{"compound": "CeAl", "space_group": "Cmcm", "system": "(110) surface, 14.4 Å film", "method": "CHGNet 0.3.0 (machine-learned potential)", "surface energy [J/m²]": 0.71}
{"compound": "hexagonal Ni₅Pd", "space_group": "#189", "method": "DFT (LDA)", "net magnetic moment [μB per atom]": 0.59}